Calculated properties

We ran HISS on V4PS8 (F-43m) and found that its largest atomic spin magnetic moment is 1.830 μB.
When a (110)-oriented SrSc4Zn5 surface (P4/mmm) (9.6 Å film) is calculated with HSE06 hybrid DFT, the work function φ is 3.53 eV.
When CGe3 (Pmmn) is calculated with GFN1-xTB (tight binding), the incompressibility is 98 GPa.
When a (010)-oriented ordered Ga0.6Al0.4P0.8Sb0.2 surface (Cm) (3.9 Å film) is calculated with DFT-LDA (remark: doubtful: it includes the strain energy of another functional's geometry), the surface energy per unit area is 0.78 J/m².
When Au2Cu3In (P-62m) is calculated with r2SCAN meta-GGA, the lattice constant a is 4.946 angstrom, the lattice parameter c is 4.346 angstrom, the calculated density is 12.61 g/cm³, the mean nearest-neighbour distance is 2.722 angstrom and the shortest interatomic distance is 2.715 angstrom.
When BaSr2V2O8 (R3m) is calculated with r2SCAN meta-GGA, the harmonic average of the effective mass of holes over crystal directions is 2.339 m_e.
We ran HSE06 hybrid DFT on ordered Ta0.75Nb0.25W (Pmmm) and found that its E_form is -0.08 eV per atom.
When a film with its surfaces parallel to the (010) planes of AgAlTe2 (about 9 Å thick ({110} on the underlying cubic axes), with S for the outermost Te) is calculated with HSE06 hybrid DFT, the theoretical VBM–CBM gap is 2.25 eV.
We ran GGA-PBEsol on InHf2Zr3N4 (C2/m) and found that its E_form is -1.02 eV per atom.
We ran r2SCAN+D3(BJ) on Pd_Nb in 2H-NbS2 (P6_3/mmc) (1 in 8) (remark: doubtful: the cells may differ in a second way, such as a distortion that only some of them made, so their differences needn't come from the stated change) and found that its density of states N(E) averaged over approximately EF ± 0.4 eV is 0.461 states/eV per atom.
We ran r2SCAN meta-GGA on Ir substituting for Co in NbCoAl5 (P4/mmm) (1 in 4) and found that its lattice constant a is 4.073 angstrom, its lattice parameter c is 6.526 angstrom, its mean distance between the dopant and its 8 nearest neighbours is 2.480 angstrom and its relative change in volume per atom is 1.790 %.
We ran DFT-LDA on Sn substituting for Ti in LiNbO3-type ZnTiO3 (R3c) (1 in 8) (remark: doubtful: it includes the strain energy of another functional's geometry) and found that its energy of substitution is 4.84 eV.